Simulation summary

Crystal & Space group & System & Functional & Remark & Result \\
\hline
BaPO3 & R3m & - & HSE06 & - & average volume per atom 25.6 Å³/atom \\
Sb3AsO4F4 & P1 & - & r2SCAN+D3(BJ) & doubtful: it relaxed to a cell whose proportions differ from the given one's by over 8% & B_0 14 GPa \\
Au5Cu4 & I4/mmm & - & HSE06 & doubtful: it relaxed to a cell whose proportions differ from the given one's by over 8% & electronic density of states near the Fermi level (within about 0.2 eV) 0.220 states/eV per atom \\
CuAu-ordered AIS & - & - & r2SCAN+D3(BJ) & doubtful: it includes the strain energy of another functional's geometry & E_form -0.61 eV per atom \\
In2Ga2SSe3 & Pm & - & LDA & - & electron band mass 0.10 m₀ \\
AgCuAl & P-6m2 & - & r2SCAN-L & - & calculated band gap 0.00 eV \\
B2 MgLa & Pm-3m & - & BEEF-vdW & - & electronic density of states near the Fermi level (within about 0.2 eV) 1.138 states/eV per atom; average Fermi velocity 3.226 10⁵ m/s; free-carrier plasma energy averaged over all directions 3.412 eV; product of resistivity and electron mean free path, averaged over directions 15.76 10⁻¹⁶ Ω m² \\
AgCuC2 & C2/m & - & SOGGA & - & E_form 1.84 eV per atom \\
SrPb3O4 & I4mm & - & HSE06 & - & calculated lowest direct bandgap 3.325 eV \\
chalcopyrite copper indium disulfide & - & (001) in-plane biaxial strain of +2% & PBEsol & - & lowest zone-center optical phonon frequency (negative if imaginary) 72.41 cm^-1 \\
CaPtGe & Imm2 & at 4.5 GPa & PBEsol & - & lowest zone-center optical phonon frequency (negative if imaginary) 82.17 cm^-1 \\
Cu2TlAlOSe3 & P1 & - & HSE06 & - & average volume per atom 20.5 Å³/atom \\
Nb2MoO8 & P1 & +2.4% biaxial strain in the (001) plane, other dimensions held & PBEsol & - & static dielectric constant κ 23.5 \\
B3N2As & P3m1 & - & SCAN & - & electronic density of states near the Fermi level (within about 0.2 eV) 0.073 states/eV per atom \\
HfGeO4 (hafnium germanate) & I4_1/amd & - & LDA & without LO-TO splitting & highest optical phonon frequency at Γ 936 cm^-1 \\
Ga2Al2PSb3 & Pmm2 & - & r2SCAN & - & lowest zone-center optical phonon frequency (negative if imaginary) 59.23 cm^-1; average κ_L at 300 K 20.51 W m⁻¹ K⁻¹; average lattice thermal conductivity of the isotopically pure crystal at 300 K 20.96 W m⁻¹ K⁻¹ \\
Zr2Rh3Si & R-3m & - & N12 & - & E_form -0.96 eV per atom \\
Ag2B2SeTe3 & C2 & - & HSE06 & - & calculated band gap 1.79 eV \\
La3ZnIn2 & P4/mmm & (001) in-plane biaxial strain of +0.75% & PBEsol & - & lowest zone-center optical phonon frequency (negative if imaginary) 61.28 cm^-1 \\
CaPd2Ag4 & I4/mmm & - & r2SCAN+SOC & - & calculated band gap 0.00 eV \\
CaTl2SnSe4 & I-42m & - & PBEsol & - & lowest zone-center optical phonon frequency (negative if imaginary) 24.21 cm^-1 \\
PbFeO3 & Pm-3m & - & HSE06 & - & lowest zone-center optical phonon frequency (negative if imaginary) 24.45 cm^-1 \\
La2Ir2Pd & C2/m & - & r2SCAN-L & - & electronic density of states near the Fermi level (within about 0.4 eV) 0.583 states/eV per atom \\
Pd4SiGe3 & Pmm2 & - & PBEsol & - & lowest zone-center optical phonon frequency (negative if imaginary) -58.19 cm^-1 \\